compound; space group; case; method; remark; result; expt.
S6 Sn2 Ti1; C2/m, monoclinic; two-dimensional crystal, layer number N = 1; AM05; -; reciprocal of the direction-averaged inverse hole effective mass 0.303 m0; -
O2 Rh1 (001); P42/mnm, tetragonal; film thickness 6.2 Å; PBEsol; -; "mean distance to the closest neighbouring atom 1.883 Å; film thickness measured between the outermost atomic centers 4.748 Å; shortest interatomic distance 1.863 Å"; -
SrIn2; P63/mmc; (10-11) surface, 7.6 Å film; PBE; doubtful: it includes the strain energy of another functional's geometry; surface energy 0.72 J m-2; -
Cl5 Cs2 F1 Si1; I4mm, tetragonal; -; LDA; -; formation energy referenced to the Fm-3m phases of Cs2SiF6 and Cs2SiCl6 10.89 meV atom⁻¹; -
beta-SbO2; C2/c; (001) surface, 11.7 Å film; PBEsol; -; vacuum work function 5.39 eV; -
Ga2AlAsSb2; Imm2; (100) surface, 4.3 Å film; PBE; -; E_vac − E_CBM 4.10 eV; -
Se4 Te1 Zn5 (100); I-4m2, tetragonal; film thickness 8.1 Å; PBEsol; -; E_vac − E_VBM 5.35 eV; -
Mo1 Ru1; P-6m2, hexagonal; -; PBE; -; "length of lattice vector a 2.770 Å; unit cell dimension c 4.447 Å"; -
La1 Ni1 Si1 Zn1 (100); Cmmm, orthorhombic; film thickness 6.2 Å; MACE-MPA-0 (machine-learned potential); -; surface energy 1.15 J m-2; -
γ-TiAl (110); P4/mmm, tetragonal; film thickness 11.9 Å; PBE; -; density of electronic states g(E) within roughly 0.2 eV on either side of the Fermi level 0.912 states/eV per atom; -
MnCrGe2; Fm-3m; (110) surface, 4.1 Å film; PBE; -; calculated electronic band gap 0.00 eV; -
Cd3 Hg3 S2 Se4; P3m1, trigonal; Sb-on-Se substitution (site 2 of 4), dopant: Sb, 25%; TPSS; doubtful; "net spin magnetic moment per cell 0.111 μB; highest spin magnetic moment among all atomic sites 0.035 μB"; -
Cd1 H2 O2; P-3m1, trigonal; neutral interstitial Li, 30-atom cell, μi = μi(pure element); MACE-MPA-0+D3(BJ) (machine-learned potential); -; defect formation enthalpy ΔHf -1.28 eV; -
N2 Sn1 Zn1 (11-20); R3m, rhombohedral; film thickness 5.1 Å; PBEsol; doubtful: it includes the strain energy of another functional's geometry; surface energy 1.51 J m-2; -
Ag2 Cd1 Mg1 (110); Fm-3m, cubic; film thickness 7.0 Å; r2SCAN; doubtful; density of electronic states g(E) within roughly 0.2 eV on either side of the Fermi level 0.411 states/eV per atom; -
C2 Si1 V1; P3m1, trigonal; -; PBE; -; "length of lattice vector a 3.127 Å; unit cell dimension c 10.42 Å; density 3.877 g/cm^3; mean distance to the closest neighbouring atom 1.910 Å; shortest interatomic distance 1.892 Å"; -
O4 Si1 Ti1; Pmn21, orthorhombic; -; rigid-ion Morse (force field); -; softest optical mode frequency at q = 0 (negative if unstable) -31.71 1/cm; -
Ge1 Nb1 Si1 Ti1; Cm, monoclinic; Ta-on-Ti substitution, on 1 of 8 sublattice sites; PBEsol; -; density of electronic states g(E) within roughly 0.4 eV on either side of the Fermi level 0.537 states/eV per atom; -
Hf1 N1 (10-10); P63/mmc, hexagonal; film thickness 5.5 Å; PBE; -; vacuum work function 3.89 eV; Hf1 N1 (Fm-3m): work function 3.7 eV
tetragonal ZrO2 (100); -; film thickness 3.6 Å; PBEsol; -; "mean distance to the closest neighbouring atom 1.974 Å; film thickness measured between the outermost atomic centers 1.879 Å; shortest interatomic distance 1.974 Å"; -
Re; P63/mmc; (0001) surface, 11.2 Å film; PBE; -; surface energy 2.75 J m-2; -
B4 Hf1 Mg1; Pmmm, orthorhombic; neutral missing B atom (site 1 of 2), periodic cell with 24 atoms; PBE; -; density of electronic states g(E) within roughly 0.4 eV on either side of the Fermi level 0.227 states/eV per atom; -
Al4 As1 P1 Sb2; P-42m, tetragonal; -; LDA; -; calculated electronic band gap 0.58 eV; -
Al2 Ga3 In1 Sb6; P31m, trigonal; Pb-on-Ga substitution, on 1 of 9 sublattice sites; AM05; -; calculated energy gap between occupied and unoccupied states 0.000 eV; -
h-BN-type MgO (0001); -; film thickness 8.5 Å; PBE; -; "mean distance to the closest neighbouring atom 2.034 Å; film thickness measured between the outermost atomic centers 6.417 Å; shortest interatomic distance 2.034 Å"; -
Ge2 Pd1 Pt1 (100); Pmn21, orthorhombic; film thickness 7.4 Å; PBE; -; surface energy 1.12 J m-2; -
Au1 Cu2 Mn3 Sn2; Pm, monoclinic; -; PBE; doubtful: the cell and its end members may not have kept one structure; formation energy referenced to the Amm2 phases of Mn3Cu3Sn2 and Mn3Au3Sn2 4.193 meV atom⁻¹; -
Al2 As2 In1 P1; P3m1, trigonal; neutral In-on-P antisite, periodic cell with 54 atoms; r2SCAN; -; calculated energy gap between occupied and unoccupied states 0.000 eV; -
wurtzite GeC (10-10); -; hydrogen-terminated film, 16.9 Å thick; PBE+D3(BJ); -; E_vac − E_CBM 1.86 eV; -
S3 Sc4 Se3; -; two-dimensional crystal; SCAN; -; E_vac − E_VBM 6.90 eV; -
As2 Sr1 Zr1; R-3m, rhombohedral; neutral missing Sr atom, periodic cell with 28 atoms; PBE+rVV10L; -; density of electronic states g(E) within roughly 0.4 eV on either side of the Fermi level 0.283 states/eV per atom; -
N2 Si1 Zn1; R3m, rhombohedral; neutral missing Zn atom, periodic cell with 28 atoms; PBEsol; doubtful: the moment doesn't fit the electron count, so bands are partly filled on this k-mesh; "net spin magnetic moment per cell 0.949 μB; highest spin magnetic moment among all atomic sites 0.144 μB"; -